{"formula": "tetragonal Ca2Cu2O2S2Zn", "sg": "I4/mmm, tetragonal", "case": "under biaxial strain of +3% in the (100) plane, other dimensions fixed", "xc": "r2SCAN", "mean NN distance [angstrom]": 2.280, "shortest bond length from O to its first coordination sphere [angstrom]": 1.959, "maximum distance from O to its first-shell neighbors [angstrom]": 2.018}